[PBEsol] Ag, (0001) thin film, ≈7 Å thick, Ag → Au substitution at the outermost Ag sites: mean distance to the closest neighbouring atom = 2.852 Å, vertical distance between the top and bottom atoms = 4.722 Å, substituent–host NN distance in the slab = 2.878 Å
[PBEsol] trigonal GaSrGeH (P3m1) (remark: doubtful): mean distance to the closest neighbouring atom = 2.110 Å
[PBE] trigonal Ga3NPAs (P3m1), (11-20) slab, 5.6 Å thin film: mean distance to the closest neighbouring atom = 2.169 Å, slab thickness between the outermost nuclei = 4.644 Å, shortest nearest-neighbor distance = 1.888 Å
[PBEsol] tetragonal LiBGeO4 (I-4), (100) slab, 9.0 Å thin film: mean distance to the closest neighbouring atom = 1.568 Å, slab thickness between the outermost nuclei = 8.164 Å, shortest nearest-neighbor distance = 1.441 Å
[PBE] rhombohedral ZrC (R3m), (11-20) slab, 8.2 Å thin film: mean distance to the closest neighbouring atom = 2.063 Å, slab thickness between the outermost nuclei = 6.605 Å, shortest nearest-neighbor distance = 1.481 Å
[r2SCAN] orthorhombic ordered CdS0.8Se0.2 (Imm2), (100) slab, 4.2 Å thin film: mean distance to the closest neighbouring atom = 2.478 Å, slab thickness between the outermost nuclei = 3.014 Å, shortest nearest-neighbor distance = 2.464 Å
[PBE] trigonal Fe2Si (P-3m1), (10-10) slab, 13.6 Å thin film: mean distance to the closest neighbouring atom = 2.373 Å, slab thickness between the outermost nuclei = 12.54 Å, shortest nearest-neighbor distance = 2.345 Å
[PBE] tetragonal Fe2YB2 (I4/mmm), (100) slab, 7.2 Å thin film: mean distance to the closest neighbouring atom = 2.080 Å, slab thickness between the outermost nuclei = 5.160 Å, shortest nearest-neighbor distance = 1.769 Å
[PBEsol] monoclinic ordered Ga0.4Al0.6P0.6As0.4 (Cm), (010) slab, 3.9 Å thin film: mean distance to the closest neighbouring atom = 2.319 Å, slab thickness between the outermost nuclei = 2.642 Å, shortest nearest-neighbor distance = 2.284 Å
[PBEsol] cubic CuSe (F-43m), (110) slab, 7.6 Å thin film: mean distance to the closest neighbouring atom = 2.284 Å, slab thickness between the outermost nuclei = 6.102 Å, shortest nearest-neighbor distance = 2.270 Å
[r2SCAN] Sr3CrN3 (P63/m), (0001) surface, 7.8 Å film: mean distance to the closest neighbouring atom = 2.121 Å, slab thickness between the outermost nuclei = 5.167 Å, shortest nearest-neighbor distance = 1.729 Å
[PBE+D3(BJ)] tetragonal SnCuO2 (P4mm), nanosheet, 3 layers thick: mean distance to the closest neighbouring atom = 2.028 Å, vertical distance between the top and bottom atoms = 9.982 Å, average layer-to-layer distance = 4.225 Å
[PBE] delafossite CuInO2 (R-3m), (11-20) surface, 5.0 Å film: mean distance to the closest neighbouring atom = 1.902 Å, slab thickness between the outermost nuclei = 3.311 Å, shortest nearest-neighbor distance = 1.809 Å
[PBE] γ-MoC, (11-20) slab, 8.8 Å thin film: mean distance to the closest neighbouring atom = 2.127 Å, slab thickness between the outermost nuclei = 7.100 Å, shortest nearest-neighbor distance = 2.028 Å
[PBEsol] NiAs-type BiPt, (11-20) slab, 8.7 Å thin film: mean distance to the closest neighbouring atom = 2.742 Å, slab thickness between the outermost nuclei = 6.635 Å, shortest nearest-neighbor distance = 2.725 Å
[PBEsol] tetragonal ordered MgSn0.5Si0.5N2 (I-4), (100) slab, 4.7 Å thin film: mean distance to the closest neighbouring atom = 1.898 Å, slab thickness between the outermost nuclei = 2.515 Å, shortest nearest-neighbor distance = 1.748 Å
[PBE] orthorhombic TiHfC (Cmmm), (100) slab, 7.1 Å thin film: mean distance to the closest neighbouring atom = 2.155 Å, slab thickness between the outermost nuclei = 6.137 Å, shortest nearest-neighbor distance = 2.047 Å
[PBEsol] tetragonal CdCa3O4 (P4/mmm), (110) slab, 4.8 Å thin film: mean distance to the closest neighbouring atom = 2.299 Å, slab thickness between the outermost nuclei = 2.463 Å, shortest nearest-neighbor distance = 2.270 Å
[PBEsol] monoclinic SnSi3CGe3 (Cm), (010) slab, 5.8 Å thin film: mean distance to the closest neighbouring atom = 2.183 Å, slab thickness between the outermost nuclei = 4.699 Å, shortest nearest-neighbor distance = 1.790 Å
[PBEsol] Ge3Si2C (Cm), (010) surface, 7.2 Å film: mean distance to the closest neighbouring atom = 2.049 Å, slab thickness between the outermost nuclei = 6.202 Å, shortest nearest-neighbor distance = 1.794 Å
[PBEsol] α-MoSi2 (I4/mmm), (001) surface, 3.9 Å film: mean distance to the closest neighbouring atom = 2.477 Å, slab thickness between the outermost nuclei = 2.434 Å, shortest nearest-neighbor distance = 2.434 Å
[r2SCAN] C14 Co2Ta (P63/mmc), (10-10) slab, 8.1 Å thin film: mean distance to the closest neighbouring atom = 2.414 Å, slab thickness between the outermost nuclei = 6.890 Å, shortest nearest-neighbor distance = 2.218 Å
[LDA] quaternary Heusler CoFeRuSi, (110) slab, 8.0 Å thin film: mean distance to the closest neighbouring atom = 2.391 Å, slab thickness between the outermost nuclei = 6.134 Å, shortest nearest-neighbor distance = 2.322 Å
[r2SCAN] Sr4CuCoN4 (C2/m), (100) surface, 6.2 Å film: mean distance to the closest neighbouring atom = 2.106 Å, slab thickness between the outermost nuclei = 3.817 Å, shortest nearest-neighbor distance = 1.668 Å
[PBEsol] L12 Pt3Ag (Pm-3m), (111) slab, 4.5 Å thin film: mean distance to the closest neighbouring atom = 2.717 Å, slab thickness between the outermost nuclei = 2.828 Å, shortest nearest-neighbor distance = 2.686 Å
[PBEsol] orthorhombic Si2CN4 (Aea2), (100) slab, 11.0 Å thin film: mean distance to the closest neighbouring atom = 1.486 Å, slab thickness between the outermost nuclei = 9.533 Å, shortest nearest-neighbor distance = 1.199 Å
[PBEsol] tetragonal Au2Sc (I4/mmm), (100) slab, 7.0 Å thin film: mean distance to the closest neighbouring atom = 2.754 Å, slab thickness between the outermost nuclei = 5.140 Å, shortest nearest-neighbor distance = 2.739 Å
[PBE] CsBiF6 (R-3), (11-20) surface, 8.2 Å film: mean distance to the closest neighbouring atom = 2.166 Å, slab thickness between the outermost nuclei = 7.221 Å, shortest nearest-neighbor distance = 2.026 Å
[PBEsol] cubic SrB6 (Pm-3m), (110) slab, 8.8 Å thin film: mean distance to the closest neighbouring atom = 1.867 Å, slab thickness between the outermost nuclei = 7.597 Å, shortest nearest-neighbor distance = 1.626 Å
[LDA] YVAs4 (Pmn21), (100) surface, 5.3 Å film: mean distance to the closest neighbouring atom = 2.513 Å, slab thickness between the outermost nuclei = 4.043 Å, shortest nearest-neighbor distance = 2.386 Å
[PBE+D3(BJ)] SnSSe (C2/m), sheet, 1 layer: mean distance to the closest neighbouring atom = 2.627 Å, vertical distance between the top and bottom atoms = 3.244 Å, unit-cell edge length a = 3.742 Å, cell parameter along the b axis = 6.465 Å
[PBE] monoclinic AlCu5 (C2/m), (100) slab, 12.7 Å thin film: mean distance to the closest neighbouring atom = 2.563 Å, slab thickness between the outermost nuclei = 10.52 Å, shortest nearest-neighbor distance = 2.549 Å